Simulation summary

formula	space group	case	experimental value	method	result
LiNbF6	Fm-3m	-	-	DFT (r2SCAN)	volume 15 Å³ per atom
TmOBr	P4/nmm	-	-	vdW-DF-cx	density 7.57 g/cm³; energy above competing phases -97 meV/atom
intermetallic PdHg	No. 221	-	PdHg (P4/mmm): formation enthalpy -0.245 eV/atom	DFT (r2SCAN)	formation energy -0.2 eV per atom
MgCd3F6	R32	-	-	hybrid DFT (HSE06)	calculated band gap 3.9 eV
AlB2-type TaB2	No. 191	-	-	phonons alone in PBEsol, at 300 K	mean free path of electrons at 300 K 6.6 nm
CaY2H4O2	No. 44	-	-	DFT (r2SCAN)	electron effective mass 0.60 electron masses
LiPdH	P4/mmm	element: Pd	-	a learned potential, harmonic, on a structure that the potential relaxed and DFT didn't	lowest optical phonon at Γ (negative if imaginary) by a learned potential 317 cm⁻¹; highest phonon at Γ without the LO shift by a learned potential 1578 cm⁻¹; lowest phonon among the waves that double the cell (negative if imaginary) by a learned potential 82 cm⁻¹; most imaginary phonon (negative, or 0 if there is none) by a learned potential 0 cm⁻¹; top of the phonon spectrum by a learned potential 1728 cm⁻¹; mean phonon frequency by a learned potential 497 cm⁻¹
intermetallic LiPd2Al	No. 225	-	-	DFT (r2SCAN)	share of sunlight that a flat surface absorbs 26 %; plasmonic quality −ε1/ε2 at 633 nm 1.04; reflectance at 633 nm 67 %; transmittance of daylight through a film 10 nm thick 41 %; contrast of the reflectance between polarisations at 633 nm 0 points; ratio of the second-greatest to the greatest of the three principal plasma energies 1
beryllium tin fluoride (BeSnF4)	No. 20	-	-	r²SCAN, of the electrons alone, at long wavelengths	refractive index 1.572; birefringence 0.063
Be4IBrF6	No. 8	-	-	DFT (r2SCAN)	static permittivity behind the polarons 4.0
InSn2Br4Cl	I4/mcm	-	-	DFT (r2SCAN)	density 4.75 g/cm³; energy above competing phases 8 meV/atom; cohesive energy 2.82 eV/atom
ruthenium phosphide (RuP)	No. 62	-	density 8.194 g/cm³ (x-ray)	DFT (r2SCAN)	density 8.14 g/cm³; energy above competing phases -24 meV/atom; cohesive energy 5.47 eV/atom; states at Fermi level 0.20 per eV per atom